| crystal | space group | expt. | theory | remark | result |
|---|---|---|---|---|---|
| Co4GeSi | R-3m | - | GGA-PBEsol | - | density 7.579 g/cm³; mean distance to the nearest neighbour 2.256 Å; lattice constant a 3.738 Å; lattice constant c 18.28 Å; mean distance from the Co site to its 10 nearest neighbours 2.501 Å |
| Sn3SSeTe | P3m1 | - | LDA | - | density 6.326 g/cm³; mean distance to the nearest neighbour 2.928 Å; lattice constant a 4.198 Å; lattice constant c 10.23 Å; mean distance from the Sn site to its 6 nearest neighbours 2.966 Å |
| La2NiVO6 | P4/mmm | - | GGA-PBE | - | density 6.833 g/cm³; mean distance to the nearest neighbour 2.074 Å; lattice constant a 3.846 Å; lattice constant c 7.941 Å; mean distance from the Ni site to its 6 nearest neighbours 1.956 Å |
| CdMgSeTe | P4/mmm | - | GGA-PBEsol | - | density 5.937 g/cm³; mean distance to the nearest neighbour 2.869 Å; lattice constant a 4.057 Å; lattice constant c 5.834 Å; mean distance from the Cd site to its 6 nearest neighbours 2.885 Å |
| hexagonal K3Bi | P63/mmc | density = 2.98 g/cm³ (hexagonal, calculated (X-ray) density), a = 6.191, c = 10.955 Å (LT, Na3As type) | r²SCAN | - | density 3.138 g/cm³; mean distance to the nearest neighbour 3.560 Å; lattice constant a 7.963 Å; lattice constant c 6.288 Å; mean distance from the K site to its 12 nearest neighbours 3.970 Å |
| ScIn3O6 | R3 | - | GGA-PBEsol | - | density 6.506 g/cm³; mean distance to the nearest neighbour 2.098 Å; lattice constant a 5.448 Å; lattice constant c 14.46 Å; mean distance from the Sc site to its 6 nearest neighbours 2.124 Å |
| TaMoSTe3 | P3m1 | - | rev-vdW-DF2 | - | density 7.896 g/cm³; mean distance to the nearest neighbour 2.659 Å; lattice constant a 3.511 Å; lattice constant c 13.63 Å; mean distance from the Ta site to its 6 nearest neighbours 2.645 Å |
| Ge2Nb3C3Sn2 | R3m | - | LDA | - | density 6.736 g/cm³; mean distance to the nearest neighbour 2.243 Å; lattice constant a 3.313 Å; lattice constant c 54.26 Å; mean distance from the Nb site to its first shell of neighbours 2.059 Å |
| MnSe | P63/mmc | a = 3.87, c = 6.3 Å (NiAs type, powder, 4.2 K, neutron diffraction); MnSe (Fm-3m): density = 5.45 g/cm³ | GGA-PBEsol | not the ground state | density 6.354 g/cm³; mean distance to the nearest neighbour 2.600 Å; lattice constant a 3.771 Å; mean distance from the Mn site to its 8 nearest neighbours 2.660 Å |
| ZnCdPb2O4 | P4mm | - | r2SCAN+rVV10 | - | density 8.559 g/cm³; mean distance to the nearest neighbour 2.179 Å; lattice constant a 3.993 Å; lattice constant c 7.984 Å; mean distance from the Zn site to its 4 nearest neighbours 2.037 Å |
| AlNbAs2Cl2 | P2/m | - | r2SCAN+D3(BJ) | - | density 4.549 g/cm³; mean distance to the nearest neighbour 2.523 Å; lattice constant a 6.198 Å; lattice constant b 3.018 Å; lattice constant c 6.693 Å; β of the conventional cell 96.77 ° |
| CaCo2SnO6 | R32 | - | GGA-PBEsol | - | density 6.317 g/cm³; mean distance to the nearest neighbour 1.940 Å; lattice constant a 5.263 Å; lattice constant c 12.25 Å; mean distance from the Sn site to its 3 nearest neighbours 2.071 Å |